Simulation summary

orthorhombic Mg₁₄SiGeN₁₂ [I222, #23] was studied in BLYP, where its hole mass (harmonic mean over directions) equals 1.221 m_e.